[HSE06] MgLa2Si2 [P4/mbm], Ba at the La position, 1 of 12 replaced: energy of substitution = 1.53 eV
[LDA] β-SeO2, Fe at the Se position (site 2 of 2), 1 of 8 replaced (remark: doubtful: it includes the strain energy of another functional's geometry): energy of substitution = 0.24 eV
[HSE06] Ta2Nb3C2N3 [P3m1], Se at the C position (next to 6 Ta), 1 of 8 replaced: energy of substitution = 1.32 eV
[HSE06] CaTi2O4 [Cmcm], Al at the Ti position, 1 of 12 replaced: energy of substitution = 0.49 eV
[r2SCAN+rVV10] Sr2Pt5Ag5 [Pmmm], Al at the Pt position (next to 5 Ag and 3 Pt), 1 of 10 replaced (remark: doubtful: it includes the strain energy of another functional's geometry): energy of substitution = -0.71 eV
[SevenNet-l3i5 (machine-learned potential)] Al2B4N5As [R3], Ge at the Al position (site 2 of 2), 1 of 8 replaced: energy of substitution = 3.57 eV
[r2SCAN] ZnInPS [R3m], Cd substituting for Zn, 1 in 7: energy of substitution = 0.07 eV
[PBEsol] Mg5Rh2Pt [Pbam], Co at the Pt position, 1 of 4 replaced: energy of substitution = 2.34 eV
[PBEsol] Pt3Al [I4/mcm], Pb at the Al position, 1 of 8 replaced: energy of substitution = 2.77 eV
[PET-OMat-S (machine-learned potential)] rock-salt MgSe [Fm-3m], Re substituting for Mg, 1 in 16: energy of substitution = 5.24 eV
[MACE-MPA-0 (machine-learned potential)] CrPt6In [P4/mmm], Pb at the In position, 1 of 4 replaced: energy of substitution = 1.33 eV
[r2SCAN] stannite Cu2HgSnSe4 [I-42m], Pd at the Sn position, 1 of 5 replaced: energy of substitution = 1.29 eV
[r2SCAN] rutile-type IrO2, Sc at the Ir position, 1 of 8 replaced: energy of substitution = -6.63 eV
[PBEsol] MnGaGe [P4/nmm], Co at the Mn position, 1 of 8 replaced (remark: doubtful): energy of substitution = -0.24 eV
[HSE06] In3Ga5N8 [Cm], Ge at the In position (site 2 of 3), 1 of 6 replaced: energy of substitution = 0.64 eV
[SOGGA] Zn2AlNO2 [Cmc21], Ga at the Zn position, 1 of 12 replaced (remark: doubtful: it includes the strain energy of another functional's geometry): energy of substitution = 0.36 eV
[LDA] Rb2CdPb [Cmcm], Bi at the Pb position, 1 of 8 replaced (remark: doubtful: it includes the strain energy of another functional's geometry): energy of substitution = -0.62 eV
[HSE06] CaPtF6 [R-3], Mg at the Ca position, 1 of 4 replaced: energy of substitution = 1.84 eV
[r2SCAN] YTl2InBr6 [R3], Pb substituting for In, 1 in 4: energy of substitution = 0.78 eV
[vdW-DF-C09] Sc5Ga3 [C2/m], In at the Ga position (site 2 of 2), 1 of 12 replaced (remark: doubtful: it includes the strain energy of another functional's geometry): energy of substitution = 0.56 eV
[HSE06] BaAu2Ga2 [I4/mmm], Pd at the Au position, 1 of 10 replaced: energy of substitution = -0.39 eV
[r2SCAN] wolframite-type ScNbO4, Li at the Sc position, 1 of 8 replaced: energy of substitution = 9.37 eV
[rVV10] L11 PtCu [R-3m], Au substituting for Pt, 1 in 16 (remark: doubtful): energy of substitution = 0.42 eV
[MACE-MPA-0 (machine-learned potential)] Ti3NbZn8 [P3m1], Ni at the Zn position (site 1 of 4), 1 of 24 replaced: energy of substitution = -0.15 eV
[PBEsol] La2Ti2SiO9 [C2/m], Mn at the Ti position (site 1 of 2), 1 of 4 replaced: energy of substitution = 3.96 eV
[PBEsol] Nb3Te4 [P63/m], V substituting for Nb, 1 in 12: energy of substitution = 0.52 eV
[PBEsol] TiNb3 [Fm-3m], Sc at the Ti position, 1 of 8 replaced: energy of substitution = 0.58 eV
[SevenNet-0 (machine-learned potential)] In2BP3 [I-4m2], Fe substituting for In, 1 in 10: energy of substitution = -0.99 eV
[HSE06] Pd5Au6 [C2/m], Cd at the Pd position (next to 6 Au and 6 Pd), 1 of 15 replaced: energy of substitution = -1.18 eV
[rVV10] beta-Nb2C [P-31m], B at the C position (site 2 of 2), 1 of 9 replaced (remark: doubtful: it includes the strain energy of another functional's geometry): energy of substitution = 0.83 eV
[PET-OMat-S (machine-learned potential)] MgMoIr2 [P4/mmm], Pt substituting for Ir, 1 in 16: energy of substitution = -0.48 eV
[r2SCAN] Ti3AuH3 [Pm-3n], Mo at the Ti position, 1 of 12 replaced: energy of substitution = 1.30 eV